Computed values

SrP₆ in Pm3̄m, no. 221 by WC -> density of states within about 0.2 eV of the Fermi level 0.388 states/eV per atom